Computed values

gaseous WCl(NH2), name: amidochlorotungsten
functional: binary-encounter-Bethe (BEB) theory on Hartree-Fock orbitals with an ωB97M-V threshold
remark: not checked against measurements; Hartree-Fock's electronic state may differ from DFT's; a ground state's spin is unsure
total electron-impact ionization cross section at 50 eV: 10.9 Å²
total electron-impact ionization cross section at 70 eV: 11.3 Å²
total electron-impact ionization cross section at 100 eV: 10.8 Å²
total electron-impact ionization cross section at 200 eV: 8.48 Å²
total electron-impact ionization cross section at 500 eV: 4.94 Å²
total electron-impact ionization cross section at 1000 eV: 2.98 Å²

single interstitial Re atom in a-Ru50Ta50, relaxed from the largest voids, mean over sites
functional: PBEsol on r2SCAN geometries
remark: not checked against measurements; a learned potential made the glass
solution energy (against bulk Re): 0.38 eV
solution energy at the easiest hop's saddle (against bulk Re): 1.86 eV

diamond (C), interstitial aluminum atom, in the lowest form on its migration path
functional: DD-r2SCAN
remark: the same calculation in r2SCAN missed its lab check
lowest principal value of the elastic dipole (positive if it expands the crystal) (charge +1, Fermi level at the valence band top): 22.6 eV
middle principal value of the elastic dipole (positive if it expands the crystal) (charge +1, Fermi level at the valence band top): 27.6 eV
highest principal value of the elastic dipole (positive if it expands the crystal) (charge +1, Fermi level at the valence band top): 82.6 eV

TiN [Fm-3m], neutral N vacancy, rich limits set by the pure elements or spontaneous vacancies, ignoring other compounds
functional: RPBE on r2SCAN geometries
remark: not checked against measurements
formation energy (Ti-rich): 0.00 eV
formation energy (N-rich): 1.76 eV

oxygen at the Σ5 (210)[001] symmetric tilt grain boundary in fcc iridium, one solute atom per 0.83 nm²
functional: RPBE
remark: only its sign in r2SCAN was checked against measurements; a lower, rearranged form isn't counted; the fracture surfaces are metastable
Rice-Wang change in the work of separation per solute atom (negative if embrittling) (solute left where the cleavage finds it): -2.80 eV

amorphous In-Ga oxide (In:Ga = 3:1), In atom (bonded to 6 O; 3.54 Å from the defect) at interstitial H (charge -1; as H on metal; nearest metals In at 1.8 Å, In at 2.2 Å, In at 2.5 Å, In at 3.0 Å and In at 3.1 Å)
functional: LAK on r2SCAN geometries
remark: such values missed their lab check, which had only other elements; a learned potential made the glass; usually not the lowest form at this charge; the sign means little, as η is near 1
quadrupole coupling C_Q of ¹¹⁵In: -224 MHz

2H-phase WS2 (P63/mmc) with 6.25% substitution of As for S (dopant density 2.3×10²¹ cm⁻³), bulk layered crystal, periodic array of neutral dopants, at the undoped r2SCAN+rVV10 lattice, no spin-orbit coupling
functional: TASK on r2SCAN+rVV10 geometries
remark: not checked against measurements
Fermi level below the valence band edge (undoped host with as many holes in jellium): 0.757 eV

reactant complex of the gas-phase abstraction Cu(iPr-amd) + OH → Cu(CH3CH(CH3)NC(CH2)NCH(CH3)CH3) + H2O, doublet; iPr-amd: N,N'-diisopropylacetamidinate
functional: ωB97X-D3(BJ)
entropy at 298 K and 1 bar relative to the separated reactants: -138.6 J/(mol K)
Cu-O distance (additional bond between the two reactants): 1.78 Å
Cu-O Mayer bond order (additional bond between the two reactants): 1.06
total Hirshfeld charge on the first reactant's atoms: 0.38 e
net spin population on the first reactant's atoms: 0.84

amorphous In-Ga oxide (In:Ga = 1:5), O atom (bonded to 1 In and 2 Ga; 3.54 Å from the defect) at interstitial H (charge +1; as a hydroxyl; nearest metals Ga at 2.4 Å, Ga at 2.5 Å, In at 2.7 Å, Ga at 2.8 Å and Ga at 3.0 Å)
functional: LAK on r2SCAN geometries
remark: such values missed their lab check; a learned potential made the glass
quadrupole coupling C_Q of ¹⁷O: -4.18 MHz

amorphous TiO2 with 4.1 OH per nm², reaction [C6H6N]* + HfCl4 → Cl* + [C6H6N]HfCl3 at a full inhibitor layer of aniline (bound by aniline + OH* → C6H6N* + H2O; 2.7 per nm²), less one molecule per cell,, 1.46 nm² cell
functional: HSE06-D3(BJ)//r2SCAN+rVV10
remark: not checked against measurements; in the adsorbed product the ligand only bridges to the surface; one patch of a glass that a learned potential made
reaction energy (from the separated reactants to the adsorbed products): -1.56 eV

non-crystalline In–Ga–Zn oxide with [In]:[Ga]:[Zn] = 4:2:3, Ga atom (bonded to 4 O at 1.83 to 1.94 Å), defect-free, quenched sample 5
functional: HSE06 on r2SCAN geometries
remark: such values missed their lab check; a learned potential made the glass
quadrupole coupling C_Q of ⁷¹Ga: 16.4 MHz

O vacancy with added 2 F near the interface of HfO2/SiO2 on Si0.75Ge0.25(001) strained to Si, 0.1 Å into the amorphous SiO2 from interface 1, the upper (001) face of Si0.75Ge0.25 against SiO2
functional: TASK
remark: one site in one model; one charge is only metastable; the same calculation in HSE06 missed its lab check
transition level above valence band of Si0.75Ge0.25 (+2/+1): -0.19 eV
transition level above valence band of Si0.75Ge0.25 (+2/0): -1.15 eV
transition level above valence band of Si0.75Ge0.25 (+1/0): -2.10 eV

pre-reaction complex of the gas-phase ligand exchange PtF6 + BH3 → PtHF5 + BH2F, triplet
functional: r2SCAN-D4//ωB97X-D3(BJ)
remark: not checked against measurements; strong spin-orbit coupling is left out
enthalpy at 298 K relative to the separated reactants: -174.0 kJ/mol

monoclinic (P21/c) Hf0.5Zr0.5O2 with Ti on 6.25% of the cation sites, clamped to the polar phase's (111) plane at -1% biaxial strain, in its own lowest orientation, one quasi-random Hf15Zr15Ti2O64 cell
functional: LDA
remark: not checked against measurements; the monoclinic phase is strongly distorted
energy relative to the polar Pca21 film: 28.8 meV per formula unit

product complex of the gas-phase reaction CoCp(CO)2 + Si(NH2)4 → Co(NHSi(NH2)3)(CO)2 + CpH, singlet; second reactant: a molecular model of an amino group; surface modeled: silicon nitride
functional: r2SCAN-D4//ωB97X-D3(BJ)
remark: not checked against measurements
enthalpy at 298 K relative to the separated reactants: 85.1 kJ/mol

clean Cu(111), ordered monolayer of the phosphonic acid C11H25O3P (R-PO(OH)2 → RPO3H* + ½ H2, R = undecyl), 5.21 molecules per nm², 2 per cell
functional: optB88-vdW on rev-vdW-DF2 geometries
remark: not checked against measurements
reaction energy per molecule (from the uncoated surface and the gas, negative if favourable): -2.67 eV

Ta3Be2 [P4/mbm], (100) top surface, current in that plane and perpendicular to [001], single crystal with fully diffuse surfaces
functional: r2SCAN + a Boltzmann size-effect model
remark: not checked against measurements; its bulk resistivity comes from a calculation that missed its lab check; the phonons aren't converged
thin-film resistivity at 295 K (5 nm thick): 52.1 μΩ cm
thin-film resistivity at 295 K (10 nm thick): 44.9 μΩ cm
thin-film resistivity at 295 K (20 nm thick): 41.4 μΩ cm

Cu(111) (bare) versus SiOCH, represented by methylated amorphous SiO2 with 2.8 Si–CH3 and 1.4 OH per nm², initial uptake of triethylaluminium with no inhibitor, precursor at 10 Pa
functional: transition-state theory on optB88-vdW//r2SCAN+rVV10 (no better than guessing on published processes)
remark: r2SCAN+rVV10 missed its lab check on sticking probabilities; first steps on ideal surfaces, not a film's selectivity; one patch of a glass that a learned potential made; the limits are for a further step that takes 1 s or no time; the slab may have a lower form; this approach missed its lab check on selectivity; uptake on Cu(111) may be too high
lower limit of log10 of the uptake rate on Cu(111) over that on SiOCH (150 °C): -1.9
lower limit of log10 of the uptake rate on Cu(111) over that on SiOCH (250 °C): -2.5
lower limit of log10 of the uptake rate on Cu(111) over that on SiOCH (350 °C): -2.9
upper limit of log10 of the uptake rate on Cu(111) over that on SiOCH (150 °C): 0.0
upper limit of log10 of the uptake rate on Cu(111) over that on SiOCH (250 °C): 0.0
upper limit of log10 of the uptake rate on Cu(111) over that on SiOCH (350 °C): 0.0

reaction TiH(N(CH3)2)2Cl* → Ti(N(CH3)2)2Cl* + H* on Al-terminated γ-TiAl(110)
functional: r2SCAN+rVV10//rev-vdW-DF2
remark: this method puts whole depositions too far uphill; the slab's lower magnetic state isn't used
reaction energy (each species adsorbed separately): -0.12 eV

gas-phase dissociative ionization e⁻ + Sn(SiMe3)Cl3 → Sn(SiMe3)Cl2 + Cl⁺ + 2 e⁻
functional: PBE0-D3(BJ)//ωB97X-D3(BJ)
remark: not checked against measurements
thermochemical threshold energy at 0 K: 16.64 eV

Si44N62H26 model of a-SiN:H with 20% hydrogen content, reaction Si-H + NH3 → Si-NH2 + H2 of one molecule with one Si-H bond, at one 1.46 Å bond picked as typical, with the attacked Si bonded to 1 H and 3 N, and the leaving H to 1 Si
functional: PBE0-D3(BJ) on r2SCAN+rVV10 geometries
remark: not checked against measurements; the glass is a bond-switching model
energy of the molecule beside the bond before it reacts (relative to the free gas and the empty glass): -0.79 eV

SiF4 adsorbed on a bare Cu2O(111) slab, coverage 0.81 per nm², intact
functional: RPBE-D3//r2SCAN+rVV10
remark: not checked against measurements; distant slab atoms move, so it may depend on the cell's size; the surface is metastable, as it has a lower form
adsorption energy (negative if bound): -0.53 eV

rutile GeO2 [P42/mnm], Si on Ge's site next to interstitial H, charge +1, atom: Si with 6 O at 1.71 to 2.04 Å, part of the defect
functional: HSE06 ΔSCF on r2SCAN geometries
remark: such values missed their lab check; the frozen core may make Si's shifts 10 to 20% too large
core-level Si 2p binding-energy shift (relative to Si on Ge's site at charge 0): 0.43 eV

an O vacancy in amorphous In-Ga-Zn oxide (In:Ga:Zn = 1:2:1), 171-atom sample no. 8
functional: DD-PBE0 + transition-state theory with r2SCAN prefactors
remark: a learned potential made the glass; not checked against measurements; corrected for the glass's own relaxation
log10 of the defect's diffusivity in cm²/s (at 100 °C, Fermi level at the conduction band minimum, with trapping at charge 0): -32.4
log10 of the defect's diffusivity in cm²/s (at 200 °C, Fermi level at the conduction band minimum, with trapping at charge 0): -25.5
log10 of the defect's diffusivity in cm²/s (at 300 °C, Fermi level at the conduction band minimum, with trapping at charge 0): -21.0
log10 of the defect's diffusivity in cm²/s (at 400 °C, Fermi level at the conduction band minimum, with trapping at charge 0): -17.9

H⁻ production by DEA to gas-phase SiHBrI with SiBrI as the neutral fragment
functional: ωB97M-V//ωB97X-D3(BJ)
remark: not checked against measurements
thermochemical threshold energy at 0 K: 1.19 eV

low-density a-InGaZnO4 (ρ = 4.75 g/cm³), O atom (bonded to 2 In and 1 Zn at 1.89 to 2.11 Å), defect-free, quenched sample 5
functional: LAK on r2SCAN geometries
remark: such values missed their lab check; a learned potential made the glass
quadrupole coupling C_Q of ¹⁷O: 4.92 MHz

the reaction NH3* → NH2* + H* on Si-terminated C54-TiSi2(111)
functional: rev-vdW-DF2
remark: this method missed its lab check
activation barrier from the adsorbed reactant: 0.92 eV
energy of the transition state relative to the gas-phase reactant: 0.23 eV

aluminum and scandium co-doped monoclinic HfO2 (P21/c) on 6.25% and 6.25% of cation sites respectively, with 3.12% of O sites vacant for charge compensation, stress-free, one quasi-random Hf28Al2Sc2O62 cell
functional: HSE06
remark: not checked against measurements
calculated band gap (counting any defect levels): 5.3 eV

the gas-phase ion-pair formation e⁻ + SiF2ClI → SiF2Cl⁺ + I⁻ + e⁻
functional: CCSD(T)//ωB97X-D3(BJ)
remark: not checked against measurements
thermochemical threshold energy at 0 K: 8.85 eV

La–Os pair (neutral atoms, isolated), lowest electronic state found, head-on collision, by centre-of-mass energy
functional: scalar-relativistic MP2
remark: not checked against measurements; lacks spin-orbit coupling, which matters here; far from CCSD(T), as second order isn't enough
distance of closest approach (at 1 eV): 1.706 Å
distance of closest approach (at 3 eV): 1.674 Å
distance of closest approach (at 10 eV): 1.589 Å
distance of closest approach (at 30 eV): 1.446 Å

superlattice of alternating (111) layers of perovskite SrTiO3 and LaAlO3, 2 and 2 cation planes in turn, stress-free, space group R3, pseudocubic axes a ≤ b ≤ c
functional: PBEsol on r2SCAN+rVV10 geometries
remark: not checked against measurements; functionals give different space groups
mean Born effective charge of Sr along a: 2.61 e
mean Born effective charge of Sr along b: 2.61 e
mean Born effective charge of Sr along c: 2.61 e
mean Born effective charge of La along a: 4.35 e
mean Born effective charge of La along b: 4.35 e
mean Born effective charge of La along c: 4.35 e

HfO2 [Pca21], interstitial K
functional: HSE06
remark: the guest may have taken a host atom's site; this charge state isn't settled
distance from the K atom to its nearest neighbour, O (charge -3): 2.29 Å